Simulation summary

Formula  Space group  Case  Theory  Remark  Result
half-Heusler ScRhTe  -  Ir-on-Rh substitution (IrRh), site fraction 1/8  r2SCAN  -  substitution energy 0.6 eV
Bi2Ge3O9  P63/m  Re substituting for Bi, 1 in 4  r2SCAN+rVV10  doubtful  computed maximum bandgap in the neighbourhood of the Fermi energy 1.533 eV
Y$_6$Co$_3$PdAu$_2$C$_3$  C2/m, no. 12  -  PET-OMat-S (machine-learned potential)  -  volume per atom 18 Å³/atom
Ba$_2$Ca$_2$Sn$_2$AsP$_3$  Cm, no. 8  -  HSE06  -  BaCaSnAs$_2$–BaCaSnP$_2$ mixing energy (Cmc21 endmembers as reference) 6.901 meV/atom
Nb3Ge2  P4/mbm  (100) surface, 13.6 Å film  r2SCAN  -  electronic DOS in a window of about ±0.2 eV centered on the Fermi energy 0.543 states/eV per atom
TiCoGeSi  Pmn2$_1$, no. 31  (100) surface, d$_{slab}$ = 5.7 Å  r2SCAN  -  surface energy per unit area 1.5 J m⁻²
AgCdInSe$_3$  Cm, no. 8  Al-on-Cd substitution (AlCd), site fraction 1/6  PBEsol  -  computed HOMO-LUMO gap 0.000 eV
CaMgSc$_4$O$_8$  R3m, no. 160  Cd-on-Sc substitution (CdSc) (4-fold site), site fraction 1/16  DD-r2SCANH  -  computed maximum bandgap in the neighbourhood of the Fermi energy 5.275 eV; total magnetization of the cell 1 Bohr magnetons; highest spin moment of any atom 0.165 Bohr magnetons